[transition-state theory on r²SCAN+rVV10] amorphous HfO2 with 6.7 OH per 100 Å² of surface, reaction SiH3(nBu) → SiH2(nBu)* + H* (with one of the surface's OH pulled off it and onto the Si in the product's settled form, so that the unit has no bond to the surface; SiH3(nBu) = butylsilane), 1.19 nm² cell, gas at 10 Pa (remark: this method missed its lab check on sticking probabilities; a product has no bond to the surface, and might desorb; one patch of a glass that a learned potential made; the product can fall back, so it assumes a further step that takes 1 s; with estimated vibrations): log10 of the net rate per site in s⁻¹, ignoring competing reactions (150 °C) = -12.4, log10 of the net rate per site in s⁻¹, ignoring competing reactions (250 °C) = -13.0, log10 of the net rate per site in s⁻¹, ignoring competing reactions (350 °C) = -13.4, log10 of the net rate per site in s⁻¹, ignoring competing reactions (450 °C) = -13.6
[transition-state theory on r²SCAN+rVV10] bare TiN(100), reaction [C2H5S2]* + Ru(tmm)(CO)3 → [C2H5S2]Ru(tmm)(CO)2* + CO (Ru(tmm)(CO)3 = tricarbonyl(trimethylenemethane)ruthenium) at a full inhibitor layer of 1,2-ethanedithiol (bound by ethanedithiol → C2H5S2* + ½ H2; 3.4 per nm²), less one molecule per cell,, 1.78 nm² cell, gas at 10 Pa (remark: not checked against measurements; a higher saddle may lie on the way; an unconfirmed saddle; other bonds change too; the reference layer relaxed to a lower form; with estimated vibrations): log10 of the net rate per site in s⁻¹, ignoring competing reactions (150 °C) = -12.3, log10 of the net rate per site in s⁻¹, ignoring competing reactions (250 °C) = -10.4, log10 of the net rate per site in s⁻¹, ignoring competing reactions (350 °C) = -9.1